DFT results

MnIrPd6 (space group Fm-3m) by r²SCAN -> size of the Pd NMR quadrupolar coupling C$_{Q}$ 40.9 MHz, highest zero-field quadrupole resonance frequency of the Pd nuclei 11.7 MHz